Calculated properties

1. Fe2Pd6Pt (space group P21/c): r²SCAN average Bader volume of Fe 10.3 Å³, average Bader volume of Pd 15.7 Å³, average Bader volume of Pt 17.8 Å³
2. Zn2Ga5Al2 (space group Ima2): r²SCAN unscreened intraband plasma energy 6.24 eV, minimum principal-axis bare plasma energy ħω_p,min 5.47 eV, lowest volume plasmon energy E_p 13.97 eV, plasmonic FOM (−Re ε/Im ε) at 633 nm 1.1, α_s (opaque sample) 16 %, daylight transmittance of a 10 nm film 9 %
3. C4H8AgNO2S (space group P2_12_12_1): r²SCAN+rVV10 CBM effective mass 5.30 m0
4. BaRuIrSi2 (space group I-4m2): r²SCAN imaginary part of the dielectric constant due to interband transitions at 3 eV 11, imaginary part of the dielectric constant due to interband transitions at 5 eV 6.4
5. C8H24AlGe2P (space group P-1): r²SCAN+rVV10 number of electrons in occupied 3p states per Al atom 1.5, number of electrons in occupied 4s states per Ge atom 1.1, occupied Ge 4s band center relative to the valence band maximum -8.66 eV, number of electrons in occupied 4p states per Ge atom 2.1, number of electrons in occupied 2p states per C atom 3.6, occupied C 2p band center relative to the valence band maximum -3.92 eV
6. Ca2FePdN (space group P4/mmm): r²SCAN L* 78, redness (a*) -1, b* value 4, chroma C* 4
7. beta-cobalt tetraborate: r²SCAN+U compression modulus 234 GPa
8. Ge5As2Te8 (space group C2/m): r²SCAN+rVV10 free-carrier plasma frequency 2.83 eV, square root of the mean-square Fermi velocity 5.27 ×10⁵ m/s, product of resistivity and mean free path 37.5 ×10⁻¹⁶ Ω m², minimum plasma frequency 2.19 eV, Drude plasma energy (maximum over directions) 3.71 eV, resistivity × MFP along the best axis 25.4 ×10⁻¹⁶ Ω m²